Computed values

Am2CrGa6 [Fm-3m] by r2SCAN meta-GGA → Am local moment 6.39 μB, Cr local moment -3.18 μB